First-principles data

| formula | space group | functional | result |
|---|---|---|---|
| tetragonal Sc5GaTe4 | I4/m, No. 87 | PET-OMat-S (machine-learned potential) | volume 25.0 Å³/atom |
| monoclinic In3Ga3AsN5 | Pm, No. 6 | GFN1-xTB (tight binding) | volume 16.9 Å³/atom |
| rhombohedral MgPbSSe | R3m, No. 160 | hybrid DFT (HSE06) | calculated band gap 1.28 eV |
| Ca2PtNi3 | R-3m | DFT (r2SCAN) | calculated band gap 0.00 eV |